Relaxed structures from a DFT study of cleavage through a sheet of Ta on Ru sites in the (0001) plane of Ru (P63/mmc); 7.9 Ta per nm² or 1 per 2 primitive cells of the plane, neutral cell, cut between atomic planes 2.13 Å apart

They can include metastable forms, forms that only their symmetry keeps from distorting, and reference structures, such as a clean host or a free molecule. Many lattices were held, and may come from another functional. Learned potentials proposed many of the starting structures, and made any amorphous part.

A slab (15 Ru and 1 Ta atoms), relaxed in r2SCAN with the first 4 atoms held:
16
Lattice="2.7042 0 0 0 4.6838 0 0 0 27.4" pbc="T T F"
Ru 1.353 0.781 12.641
Ru 0.001 3.123 12.641
Ru 0.001 1.561 14.771
Ru 1.353 3.903 14.771
Ru 0.001 1.558 6.331
Ru 1.353 3.893 6.337
Ru 1.353 0.775 8.378
Ru 0.001 3.118 8.369
Ru 0.001 1.559 10.507
Ru 1.353 3.9 10.512
Ru 1.353 0.772 16.882
Ru 0.001 3.137 16.859
Ru 0.001 1.542 19.006
Ru 1.353 3.891 19.054
Ta 1.353 0.793 21.238
Ru 0.001 3.139 21.154

A periodic cell of the crystal with a sheet of the guest (15 Ru and 1 Ta atoms), relaxed in r2SCAN:
16
Lattice="2.7042 0 0 0 4.6838 0 0 0 17.2067" pbc="T T T"
Ru 1.352 3.887 1.126
Ru 0 1.581 1.184
Ru 1.352 0.767 3.264
Ru 0 3.134 3.305
Ru 0 1.551 5.405
Ru 1.352 3.9 5.4
Ru 1.352 0.773 7.528
Ru 0 3.121 7.528
Ru 0 1.551 9.651
Ru 1.352 3.9 9.655
Ru 1.352 0.767 11.792
Ru 0 3.134 11.751
Ru 0 1.581 13.872
Ru 1.352 3.887 13.93
Ta 1.352 0.785 16.131
Ru 0 3.15 16.131
